DFT results

| Compound | Space group | Method | ΔEf [eV/atom] |
|---|---|---|---|
| RbNaPbTe2 | I-4m2 | HSEsol | -0.8 |
| La2SnGe2 | P4/mbm, No. 127 | PBEsol | -0.8 |
| ScVO3 | Cc, No. 9 | r2SCAN+U+rVV10 | -3.2 |
| Mn2Cl5 | C2/c, No. 15 | r2SCAN+U+rVV10 | -1.4 |
| TiMnSb2 | P-3m1 | r2SCAN | -0.4 |
| Rh2Sb | Pnma, No. 62 | r2SCAN | -0.4 |
| BaIn2Ge2 | Pnma, No. 62 | r2SCAN | -0.4 |
| AgScSe2 | P-3m1, No. 164 | r2SCAN+rVV10 | -1.3 |